DFT results

HSE06 predicts that a (010)-oriented AlGaSSe<sub>2</sub> surface (space group Cc) (slab thickness = 23.0 Å) has an avg. NN distance r<sub>NN</sub> of 2.282 angstrom, a film thickness measured between the outermost atomic centers of 21.73 angstrom and a minimum interatomic distance of 2.187 angstrom.
r2SCAN gives a (001)-oriented In<sub>3</sub>Mg<sub>8</sub> surface (space group C2/m) (slab thickness = 11.1 Å) an avg. NN distance r<sub>NN</sub> of 3.071 angstrom, a film thickness measured between the outermost atomic centers of 9.685 angstrom and a minimum interatomic distance of 3.030 angstrom.
r2SCAN predicts that a (10-10)-oriented Ir<sub>5</sub>Pd surface (space group P-3m1) (slab thickness = 9.4 Å) has an avg. NN distance r<sub>NN</sub> of 2.646 angstrom, a film thickness measured between the outermost atomic centers of 8.344 angstrom and a minimum interatomic distance of 2.605 angstrom.
r2SCAN predicts that a (010)-oriented Mo<sub>4</sub>TaTi surface (space group Cmmm) (slab thickness = 19.1 Å) has an avg. NN distance r<sub>NN</sub> of 2.687 angstrom, a film thickness measured between the outermost atomic centers of 17.33 angstrom and a minimum interatomic distance of 2.646 angstrom.
PBEsol predicts that a (010)-oriented CeS<sub>6</sub>Y<sub>3</sub> surface (space group P2<sub>1</sub>/m) (slab thickness = 3.9 Å) has an avg. NN distance r<sub>NN</sub> of 2.597 angstrom, a film thickness measured between the outermost atomic centers of 3.817 angstrom and a minimum interatomic distance of 2.557 angstrom.
r2SCAN gives a (110)-oriented CuPt<sub>5</sub> surface (space group C2/m) (slab thickness = 5.3 Å) an avg. NN distance r<sub>NN</sub> of 2.601 angstrom, a film thickness measured between the outermost atomic centers of 4.182 angstrom and a minimum interatomic distance of 2.590 angstrom.
r2SCAN+D3(BJ) gives a nanosheet of NbS<sub>5</sub>V (space group P2<sub>1</sub>/m) (2-layer stack) an avg. NN distance r<sub>NN</sub> of 2.294 angstrom, a height difference Δz between the highest and lowest atoms of 15.27 angstrom and a mean spacing of neighbouring layers of 8.000 angstrom.
r2SCAN gives a (11-20)-oriented C<sub>2</sub>TiV<sub>2</sub> surface (space group R-3m) (slab thickness = 10.3 Å) an avg. NN distance r<sub>NN</sub> of 1.985 angstrom, a film thickness measured between the outermost atomic centers of 8.878 angstrom and a minimum interatomic distance of 1.881 angstrom.
PBEsol gives a (010) film of Pt5In (about 8 Å thick ({110} on the underlying cubic axes), with Au for the outermost Pt) an avg. NN distance r<sub>NN</sub> of 2.793 angstrom, a height difference Δz between the highest and lowest atoms of 7.202 angstrom and a distance from a substituent to the closest unsubstituted atom of the slab of 2.804 angstrom.
r2SCAN predicts that a (110)-oriented AuGeZn surface (space group F-43m) (slab thickness = 8.6 Å) has an avg. NN distance r<sub>NN</sub> of 2.575 angstrom, a film thickness measured between the outermost atomic centers of 6.935 angstrom and a minimum interatomic distance of 2.519 angstrom.
HSE06 predicts that a (100)-oriented Cd<sub>3</sub>Te<sub>5</sub>Zn<sub>2</sub> surface (space group I-4m2) (slab thickness = 6.7 Å) has an avg. NN distance r<sub>NN</sub> of 2.703 angstrom, a film thickness measured between the outermost atomic centers of 4.980 angstrom and a minimum interatomic distance of 2.619 angstrom.
HSE06 predicts that the (11-20) surface of Li2SrSe2 (space group P-3m1) (6.4 Å film) has an avg. NN distance r<sub>NN</sub> of 2.626 angstrom, a film thickness measured between the outermost atomic centers of 4.269 angstrom and a minimum interatomic distance of 2.489 angstrom.
r2SCAN gives a (101)-oriented AlIn<sub>4</sub>Ti<sub>5</sub> surface (space group P4/mmm) (slab thickness = 11.6 Å) an avg. NN distance r<sub>NN</sub> of 2.818 angstrom, a film thickness measured between the outermost atomic centers of 10.93 angstrom and a minimum interatomic distance of 2.600 angstrom.
r2SCAN predicts that a (100)-oriented Pd<sub>3</sub>S surface (space group Cmcm) (slab thickness = 11.0 Å) has an avg. NN distance r<sub>NN</sub> of 2.294 angstrom, a film thickness measured between the outermost atomic centers of 9.931 angstrom and a minimum interatomic distance of 2.239 angstrom.
r2SCAN predicts that a (110)-oriented Pt<sub>3</sub>V<sub>2</sub> surface (space group I4/mmm) (slab thickness = 5.7 Å) has an avg. NN distance r<sub>NN</sub> of 2.579 angstrom, a film thickness measured between the outermost atomic centers of 3.899 angstrom and a minimum interatomic distance of 2.549 angstrom.
r2SCAN+D3(BJ) predicts that a nanosheet of NbS<sub>5</sub>TeW<sub>2</sub> (space group Cm) (1L nanosheet) has an avg. NN distance r<sub>NN</sub> of 2.446 angstrom, a height difference Δz between the highest and lowest atoms of 3.538 angstrom, a unit cell dimension a of 3.300 angstrom and a unit-cell edge length b of 17.07 angstrom.